Computed values

[rev-vdW-DF2] the reaction Zn(C2H5)2* + MoOF4* → Zn(C2H5)2F* + MoOF3* on Mo(110) (remark: this method puts whole depositions too far uphill; a bond is so stretched that an adsorbate may be little more than its pieces): reaction energy E_rxn, non-interacting separate adsorbates = -0.38 eV
[r2SCAN+rVV10//rev-vdW-DF2] Ni/Si-terminated NiSi(111): SiCl2OC(CH3)(CHC(CH3)(O))* -> SiClOC(CH3)(CHC(CH3)(O))* + Cl* (remark: not checked against measurements; the surface itself rearranges): reaction energy E_rxn, non-interacting separate adsorbates = -0.22 eV
[rev-vdW-DF2//r2SCAN+rVV10] a-SiO2 with 4.1 Si-CH3 groups/nm², etch step (*O)3Si(CH3) + HCl(g) → (*O)3SiCl + CH4(g) (HCl replacing CH3), at the Si that starts bonded to O at 1.61, O at 1.64, O at 1.66 and C at 1.84 Å, whose 1.84 Å bond breaks, 1.45 nm² cell (remark: not checked against measurements; may include the release of crowding strain; one patch of a glass that a learned potential made; one site of one small amorphous model): reaction energy ΔE_r (free reactants → free products) = -0.95 eV, E(adsorbed products) − E(separated reactants) = -1.17 eV, E_des of the gaseous product = 0.21 eV
[r2SCAN+rVV10//rev-vdW-DF2] elementary step c-[SiSiSi]* → SiSiSi* on Ru(10-15) (remark: not checked against measurements; an adsorbate's atoms are at most weakly bonded to each other): reaction energy E_rxn, non-interacting separate adsorbates = -1.00 eV
[optB88-vdW//rev-vdW-DF2] scission of a ring bond in cyclo[CCCCHCHCH]*, yielding CCHCHCHCC*, on Rh(211) (remark: not checked against measurements): reaction energy E_rxn, non-interacting separate adsorbates = -0.44 eV
[ωB97M-V//r2SCAN+rVV10 with a CCSD(T) cluster correction] Si(111), with one H on each top Si atom, etch step (*Si)SiH3 → *SiH + SiH2(g) (SiH2 leaving), 1.15 nm² cell (remark: r2SCAN+rVV10 missed its lab check on desorption; a structure isn't fully relaxed): net reaction energy after product desorption = 2.76 eV
[RPBE//rev-vdW-DF2] bond scission of adsorbed CH3N(CH2)CH3 that gives CH3N(CH)CH3* and H* on copper (111) (remark: not checked against measurements): reaction energy E_rxn, non-interacting separate adsorbates = 0.58 eV
[RPBE//rev-vdW-DF2] reaction W(N(CH3)2)* + O* → W(CH3NCH2)* + OH* on W(110) (remark: this method puts whole depositions too far uphill): reaction energy E_rxn, non-interacting separate adsorbates = 0.74 eV